{"formula": "an O vacancy with added F near the interface of amorphous ZrO2 on amorphous Al2O3", "case": "5.2 Å into the amorphous Al2O3 from interface 1", "xc": "r²SCAN", "remark": "one site in one model; a nearby site is lower; a lower state of another sort isn't counted; a lower structure may be missing; not checked against measurements", "fluorine binding energy (positive when bound, relative to the free atom) for a charge-conserving reaction at q = +2 [eV]": 5.39, "energy released on binding a free F atom, with the Fermi level at the valence-band maximum of amorphous ZrO2 [eV]": 5.56}
{"formula": "V_O–F pair near the monoclinic HfO2(001)/amorphous SiO2 heterointerface", "case": "distance from interface 1 into the amorphous SiO2: 6.2 Å", "xc": "HISS", "remark": "one site in one model; includes a wider rearrangement of the stack; not checked against measurements", "binding energy (positive if bound) relative to a free F atom (Fermi level at the VBM of monoclinic HfO2) [eV]": 0.03, "binding energy (positive if bound) relative to a free F atom (Fermi level at mid-gap of monoclinic HfO2) [eV]": 3.29}
{"formula": "O-vacancy center plus extra F in the near-interface region of the Si4O5N2/Si(001) structure", "case": "0.6 Å from interface 2 on the Si side", "xc": "r²SCAN", "remark": "one site in one model; a nearby site is lower; a lower state of another sort isn't counted; not checked against measurements", "fluorine binding energy (positive when bound, relative to the free atom) for a charge-conserving reaction at q = 0 [eV]": 4.50, "binding energy referenced to a single F atom in vacuum (p-type limit with E_F at the Si VBM, positive for exothermic binding) [eV]": 4.73, "energy gained on binding a free fluorine atom when the Fermi level lies at silicon mid-gap [eV]": 4.50, "BE relative to gas-phase atomic F (E_C − E_F = 0 in Si, positive = favorable binding) [eV]": 4.59}
{"formula": "carbon on the oxygen site with added fluorine near the interface of a-HfO2 on a-InGaZnO4", "case": "distance from interface 1 into the amorphous InGaZnO4: 6.1 Å", "xc": "r²SCAN", "remark": "one site in one model; includes a wider rearrangement of the stack; an unsure charge correction; not checked against measurements", "fluorine binding energy (positive when bound, relative to the free atom) for a charge-conserving reaction at q = +4 [eV]": 2.00, "energy released on binding a free F atom, with the Fermi level at the valence-band maximum of amorphous InGaZnO4 [eV]": 3.39, "energy released on binding a free F atom, with the Fermi level at mid-gap of amorphous InGaZnO4 [eV]": 4.14, "E_b(F) at E_F = E_C of a-InGaZnO4 (vs. free F atom, E_b > 0 means bound) [eV]": 4.90}
{"formula": "interfacial N dangling bond backed by three Ga, with F added, in Al2SiO5/GaN(0001)", "case": "Al2SiO5/GaN interface 2, nitrogen-polar (000-1) orientation of the GaN, 1.2 Å into the GaN", "xc": "HSE", "remark": "one site in one model; the site was built around H, so may be tight; a lower structure may be missing; not checked against measurements", "fluorine binding energy (positive when bound, relative to the free atom) for a charge-conserving reaction at q = 0 [eV]": 2.53}
{"formula": "an O vacancy with added F near the interface of Al2O3 on Ga-terminated GaAs(001)", "case": "0.1 Å into the amorphous Al2O3 from interface 1, the upper cation-terminated (001) face of GaAs against Al2O3", "xc": "HSE", "remark": "one site in one model; includes a wider rearrangement of the stack; a lower structure may be missing; not checked against measurements", "E_bind(F) (relative to the isolated atom, ε_F at the VBM of GaAs, positive if exothermic) [eV]": 3.68, "energy cost of removing the bound F as a free atom with E_F at mid-gap of GaAs [eV]": 4.31, "energy cost of removing the bound F as a free atom with E_F at the conduction band edge of GaAs [eV]": 5.11}
{"formula": "near-interface O vacancy plus F at the 4H-SiC(11-20)/SiO2 interface", "case": "distance from interface 1 into the amorphous SiO2: 0.6 Å", "xc": "HISS", "remark": "one site in one model; not checked against measurements", "fluorine binding energy (positive when bound, relative to the free atom) for a charge-conserving reaction at q = +1 [eV]": 6.39, "fluorine binding energy (positive when bound, relative to the free atom) for a charge-conserving reaction at q = 0 [eV]": 3.39, "BE vs. free F atom (E_F at 4H-SiC VB edge, positive = bound) [eV]": 6.07, "binding energy relative to an isolated F atom with the Fermi level at midgap of 4H-SiC (positive = bound) [eV]": 4.89, "energy gain on capture of a neutral F atom from vacuum (Fermi level at the 4H-SiC conduction-band minimum, positive if exothermic) [eV]": 4.85}
{"formula": "O vacancy with added F near the interface of SiO2 on the polar faces of GaN", "case": "interface 1, GaN (0001) (Ga face)/amorphous SiO2, d = 1.2 Å into the SiO2", "xc": "HSE", "remark": "one site in one model; not checked against measurements", "fluorine binding energy (positive when bound, relative to the free atom) for a charge-conserving reaction at q = +1 [eV]": 6.49, "fluorine binding energy (positive when bound, relative to the free atom) for a charge-conserving reaction at q = 0 [eV]": 5.43, "E_bind(F) (relative to the isolated atom, ε_F at the VBM of GaN, positive if exothermic) [eV]": 3.88, "energy cost of removing the bound F as a free atom with E_F at mid-gap of GaN [eV]": 5.48}
{"formula": "O vacancy with added F near the amorphous Al2O3/amorphous SiO2 interface", "case": "distance from interface 2 into the amorphous Al2O3: 0.5 Å", "xc": "r²SCAN", "remark": "one site in one model; not checked against measurements", "fluorine binding energy (positive when bound, relative to the free atom) for a charge-conserving reaction at q = 0 [eV]": 5.25, "E_b(F) at E_F = E_C of a-Al2O3 (vs. free F atom, E_b > 0 means bound) [eV]": 6.36}
{"formula": "nitrogen dangling bond with two Si neighbours and one Al neighbour plus an added F atom, near the interface of Si3N4 grown on the polar faces of Al0.25Ga0.75N", "case": "1.1 Å on the a-Si3N4 side of interface 1, Al0.25Ga0.75N(0001) metal face", "xc": "r²SCAN", "remark": "one site in one model; the carrier is trapped on other atoms nearby; the site was built around H, so may be tight; a lower structure may be missing; a nearby site is lower; a lower state of another sort isn't counted; not checked against measurements", "fluorine binding energy (positive when bound, relative to the free atom) for a charge-conserving reaction at q = 0 [eV]": 1.69, "E_bind(F) (relative to the isolated atom, ε_F at the VBM of Al0.25Ga0.75N, positive if exothermic) [eV]": 1.69}
{"formula": "threefold-coordinated Si defect (bonded to three Si) to which F is added, near the interface of HfSiO4 on (001)-oriented Si", "case": "interface 2 (lower Si(001) face in contact with HfSiO4), 0.6 Å into the Si", "xc": "HISS", "remark": "one site in one model; the site was built around H, so may be tight; a lower structure may be missing; not checked against measurements", "fluorine binding energy (positive when bound, relative to the free atom) for a charge-conserving reaction at q = 0 [eV]": 5.76, "binding energy referenced to a single F atom in vacuum (p-type limit with E_F at the Si VBM, positive for exothermic binding) [eV]": 5.55, "energy gained on binding a free fluorine atom when the Fermi level lies at silicon mid-gap [eV]": 5.76, "BE relative to gas-phase atomic F (E_C − E_F = 0 in Si, positive = favorable binding) [eV]": 5.56}
{"formula": "F-decorated V_S near the interface between amorphous SiO2 and monolayer MoS2", "case": "1.5 Å from interface 1 in monolayer MoS2", "xc": "HISS", "remark": "one site in one model; a nearby site is lower; a lower state of another sort isn't counted; includes a wider rearrangement of the stack; not checked against measurements", "binding energy of F relative to the free atom (positive = bound), Fermi energy at the conduction band edge of monolayer MoS2 [eV]": 3.52}
{"formula": "Si dangling bond with three O back-bonds plus an added F atom near the interface between SiO2 and Si(001), model 2", "case": "distance from interface 1 into the amorphous SiO2: 2.6 Å", "xc": "HISS", "remark": "one site in one model; its depth differs with its charge; the site was built around H, so may be tight; a lower structure may be missing; not checked against measurements", "binding energy referenced to a single F atom in vacuum (p-type limit with E_F at the Si VBM, positive for exothermic binding) [eV]": 7.07}
{"formula": "nitrogen on the oxygen site with added fluorine near the interface of a-HfO2 on a-In2O3", "case": "distance from interface 1 into the amorphous In2O3: 5.5 Å", "xc": "HISS", "remark": "one site in one model; includes a wider rearrangement of the stack; an unsure charge correction; its depth differs with its charge; not checked against measurements", "fluorine binding energy (positive when bound, relative to the free atom) for a charge-conserving reaction at q = +6 [eV]": 4.09, "energy released on binding a free F atom, with the Fermi level at the valence-band maximum of amorphous In2O3 [eV]": 1.80, "energy released on binding a free F atom, with the Fermi level at mid-gap of amorphous In2O3 [eV]": 3.28}
{"formula": "O vacancy with added F near the interface of SiO2 on the polar faces of Al0.25Ga0.75N", "case": "1.0 Å on the a-SiO2 side of interface 1, Al0.25Ga0.75N(0001) metal face", "xc": "HISS", "remark": "one site in one model; includes a wider rearrangement of the stack; not checked against measurements", "E_bind(F) (relative to the isolated atom, ε_F at the VBM of Al0.25Ga0.75N, positive if exothermic) [eV]": 4.32, "energy cost of removing the bound F as a free atom with E_F at mid-gap of Al0.25Ga0.75N [eV]": 6.62}
{"formula": "a Ga dangling bond (backed by three N) with added F near the interface of Si3N4 on the polar faces of GaN", "case": "0.6 Å into the GaN from interface 1, the Ga face, (0001), of GaN against Si3N4", "xc": "HISS", "remark": "one site in one model; the site was built around H, so may be tight; a lower structure may be missing; not checked against measurements", "fluorine binding energy (positive when bound, relative to the free atom) for a charge-conserving reaction at q = 0 [eV]": 5.83, "E_bind(F) (relative to the isolated atom, ε_F at the VBM of GaN, positive if exothermic) [eV]": 2.82, "energy cost of removing the bound F as a free atom with E_F at mid-gap of GaN [eV]": 4.85, "energy cost of removing the bound F as a free atom with E_F at the conduction band edge of GaN [eV]": 5.43}
{"formula": "vacancy on an O site with F incorporated, near the interface of Al2O3 on In0.5Ga0.5As(001) with As termination", "case": "depth 1.8 Å into a-Al2O3 above interface 1, the upper In0.5Ga0.5As(001) face with As termination", "xc": "HISS", "remark": "one site in one model; not checked against measurements", "fluorine binding energy (positive when bound, relative to the free atom) for a charge-conserving reaction at q = 0 [eV]": 5.84, "fluorine binding energy (positive when bound, relative to the free atom) for a charge-conserving reaction at q = -1 [eV]": 6.78, "E_bind(F) (relative to the isolated atom, ε_F at the VBM of In0.5Ga0.5As, positive if exothermic) [eV]": 6.59, "energy cost of removing the bound F as a free atom with E_F at mid-gap of In0.5Ga0.5As [eV]": 6.18, "energy cost of removing the bound F as a free atom with E_F at the conduction band edge of In0.5Ga0.5As [eV]": 6.16}
{"formula": "N on O's site with added F near the interface of amorphous Al2O3 on amorphous InGaZnO4", "case": "6.5 Å into the amorphous InGaZnO4 from interface 1", "xc": "HSE", "remark": "one site in one model; includes a wider rearrangement of the stack; an unsure charge correction; its depth differs with its charge; not checked against measurements", "fluorine binding energy (positive when bound, relative to the free atom) for a charge-conserving reaction at q = +6 [eV]": 4.91, "energy released on binding a free F atom, with the Fermi level at the valence-band maximum of amorphous InGaZnO4 [eV]": 2.61, "energy released on binding a free F atom, with the Fermi level at mid-gap of amorphous InGaZnO4 [eV]": 3.92}
{"formula": "DB_N + F (N back-bonded to 2 Ga and 1 Al) near the Al2O3/Al0.25Ga0.75N(0001) interface", "case": "Al2O3/Al0.25Ga0.75N interface 2, nitrogen-polar (000-1) orientation of the Al0.25Ga0.75N, 1.3 Å into the Al0.25Ga0.75N", "xc": "HISS", "remark": "one site in one model; the site was built around H, so may be tight; a lower structure may be missing; the passivant doesn't stay bonded at the defect; the defect moves or rebonds away from this site; not checked against measurements", "fluorine binding energy (positive when bound, relative to the free atom) for a charge-conserving reaction at q = -1 [eV]": 2.76, "energy cost of removing the bound F as a free atom with E_F at mid-gap of Al0.25Ga0.75N [eV]": 2.76, "energy cost of removing the bound F as a free atom with E_F at the conduction band edge of Al0.25Ga0.75N [eV]": 4.87}